crystal; symmetry; system; theory; remark; result
a-In-Ga-O (cation ratio In:Ga = 1:1); -; "In atom (with a share of the trapped electrons; neighbours O at 2.06, 2.20, 2.32, 2.38 and 2.46 Å; nearest metal In at 2.96 Å; 2.99 Å from the defect) at interstitial H (charge -1; as a hydroxyl; nearest metals In at 2.4 Å, In at 2.5 Å, Ga at 2.8 Å, In at 2.9 Å and In at 3.0 Å)"; HSE06 on r2SCAN geometries; "such values missed their lab check, which had only other elements; a learned potential made the glass; it may ionize in a larger cell; metals trap two of the electrons, and in HSE06 such forms are almost never as stable as charge +1; includes a lasting rearrangement of the glass"; "¹¹⁵In NMR quadrupolar coupling parameter C_Q -367 MHz; η (EFG) 0.57"
clean Si(001)-2×1, strained by +1.5% in its plane; -; "reaction Si2H6(g) → SiH3* + SiH3* (dissociative adsorption; the two halves go to the two atoms of one dimer) at whichever two nearby dimer atoms give the lowest path (bare Si and bare Si), 2.44 nm² cell"; transition-state theory on r2SCAN+rVV10; "this method missed its lab check on barriers; a lower path may exist"; "log₁₀ of the rate of crossing the barrier from the gas, per free site, in s⁻¹, at p = 1 Torr and T = 400 °C 1.2; log₁₀ of the rate of crossing the barrier from the gas, per free site, in s⁻¹, at p = 1 Torr and T = 600 °C 1.4; log₁₀ of the rate of crossing the barrier from the gas, per free site, in s⁻¹, at p = 1 Torr and T = 800 °C 1.6; log₁₀ of the rate of crossing the barrier from the gas, per free site, in s⁻¹, at p = 1 Torr and T = 1000 °C 1.7; log10 k (s⁻¹) for barrier crossing from the adsorbed state, 400 °C 8.3; log10 k (s⁻¹) for barrier crossing from the adsorbed state, 600 °C 9.3"
cubic Al; Fm3̄m, no. 225; (111) cleavage with Bi replacing Al atoms at the fracture plane, 3.63 Bi per nm² or 1 per 4 primitive cells of the plane, neutral cell, cut between atomic planes 2.30 Å apart; RPBE on rescaled r2SCAN geometries; "not checked against measurements; the guests' form in the crystal is probably only metastable"; "change in work of separation per Bi solute atom vs. the undoped crystal, without surface relaxation -0.93 eV; maximum traction under rigid separation (estimated at the r2SCAN peak-traction opening) 6.98 GPa; relative change in peak traction compared with the pure crystal, estimated at the r2SCAN peak opening -35.4 %"
Ge dangling bond bonded to two Si atoms and one Ge atom near the interface between SiO₂ and fully relaxed Si₀.₂₅Ge₀.₇₅(001); -; 0.9 Å into the Si0.25Ge0.75 from interface 1, total charge +1, reaction: Ge-H + H on an anion → bare Ge + H2; DFT-HSE06; "one path at one site in one model; the reactants have a lower arrangement; this method missed its lab check"; "activation barrier in the forward direction 0.32 eV; energy difference between final and initial states, E_f − E_i -0.15 eV"
monoclinic HfO₂; -; In diffusing interstitially, path: the lowest for long-range travel within one plane, charge +3; DFT-PBEsol; "a rival form or path lies close; not checked against measurements"; "ΔV_m (> 0 if the migration barrier rises under compression) 10.2 Å3; rate of change of the diffusion barrier with equibiaxial tensile strain in the (001) plane -45 meV/%; strain sensitivity of the diffusion (migration) barrier, ∂E_m/∂ε, uniaxial stress along [100], tension positive -67 meV/%"
clean (0001)-oriented α-Al₂O₃ surface; -; "C atom (bonded to 3 H and C; C-C 1.48 Å) of intact adsorbed acetone, coverage 0.73 per nm²"; PBEsol ΔSCF on r2SCAN+rVV10 geometries; not checked against measurements; core-level C 1s binding-energy shift (relative to C bonded to 3 H and C in gaseous acetone) -0.30 eV
isolated system of one neutral hydrogen atom and one neutral molybdenum atom; -; lowest electronic state found, the interaction energy over the bare nuclei's repulsion; scalar-relativistic r2SCAN; not checked against measurements; "φ(r = 0.25 Å) 0.230; φ(r = 0.3 Å) 0.192; φ(r = 0.35 Å) 0.161; φ(r = 0.4 Å) 0.135; φ(r = 0.45 Å) 0.112; φ(r = 0.5 Å) 0.0925"
SiO₂-capped Si₀.₅Ge₀.₅(001) pseudomorphically strained to silicon; -; model's 36 Ge atoms bonded to two Ge and two Si in the Si0.5Ge0.5 in a stack; PBEsol on HSE06 geometries; "atoms' shifts narrowly missed their lab check; one small model of the interface; the alloy is an ordered stand-in"; "avg. initial-state Ge 2p CLS vs. mean BE in the Si₀.₅Ge₀.₅ interior 0.00 eV; minimum Ge 2p binding-energy shift in the initial-state approximation, referenced to the mean line inside the Si₀.₅Ge₀.₅ -0.12 eV; maximum germanium 2p binding-energy shift neglecting final-state relaxation, relative to the Si₀.₅Ge₀.₅-interior mean 0.12 eV"
α-quartz SiO2; P3221; vacancy of O next to a vacancy of Si, charge -1, spin 1/2, about C1 symmetry, nucleus: O with 2 Si at 1.60 to 1.65 Å, 2.7 Å from the atom with the most spin; DD-PBE0 on HSE06 geometries; -; "¹⁷O hyperfine coupling (A_xx + A_yy + A_zz)/3 -5.00 MHz; ¹⁷O dipolar hyperfine coupling T (A∥ = a_iso + 2T) -1.56 MHz; ¹⁷O nuclear quadrupole coupling e²Qq/h -5.79 MHz; ∫(ρ↑ − ρ↓) dV over the atom's Voronoi cell 0.007 electrons"
Al-doped ferroelectric orthorhombic ZrO₂ (Pca2_1, 12.5% of cation sites) with charge-compensating vacancies on 3.12% of the O sites and the dopants successively filling adjacent cation planes perpendicular to the a axis; -; stress-free, Zr28Al4O62 cell, single domain, axis 1 the long one and 3 along the polarization as counted from fluorite; r2SCAN+rVV10; "not checked against measurements; the polar phase is strongly distorted"; "d33 -3.5 pm/V; d31 5.5 pm/V; d32 -9.4 pm/V; d15 0.1 pm/V; d24 16.9 pm/V; effective piezoelectric coefficient d33,f of a clamped film along c -4.79 pm/V"
the gas-phase reaction Hf(CH2Ph)(NMe2)3 → Hf(NMe2)3 + CH2Ph; -; -; PBE0-D3(BJ); -; "interatomic distance from hafnium to the carbon atom of the leaving ligand in the reactant 2.268 Å; total WMBO to the leaving ligand 0.68; relaxed bond stiffness (inverse compliance) of the bond being cleaved 160 N/m; Bader charge of the leaving ligand in the reactant -0.62 e; D_e to unrelaxed fragments 350 kJ mol⁻¹"
reduced-density amorphous InGaZnO₄ (ρ = 5.53 g cm⁻³); -; "O atom (bonded to 1 In and 2 Ga; 2.79 Å from the defect) at interstitial H (charge -1; as a hydroxyl; nearest metals Zn at 2.5 Å, Ga at 2.6 Å, In at 2.7 Å, Zn at 2.8 Å and Ga at 3.0 Å)"; HSE06 on r2SCAN geometries; "such values missed their lab check; a learned potential made the glass; the structure isn't a minimum in HSE06; metals trap two of the electrons, and in HSE06 such forms are almost never as stable as charge +1; includes a lasting rearrangement of the glass"; ¹⁷O quadrupole coupling constant (C_Q) 6.90 MHz